Simulation summary

- MgHgZnTe₃ in C222₁: PBE directionally averaged hole effective mass (harmonic mean) 0.231 m_0
- zeta phase FeZn₁₃: AM05 mean density of states in a window of roughly ±0.4 eV centred on EF 0.302 states/eV per atom